Computed values

| Crystal | Space group | Theory | Result |
|---|---|---|---|
| copper(II) metasilicate | R-3 | PBEsol+SOC | DOS near E<sub>F</sub> (about ±0.2 eV) 0.543 states/eV per atom; largest single-site spin moment (m<sub>max</sub>) 0.618 μ_B; maximum absolute site-resolved orbital moment m<sub>orb</sub> 0.082 μ_B |
| ZrTiPd2 | P4/mmm | DFT-r2SCAN | V/N 17 Å3/atom |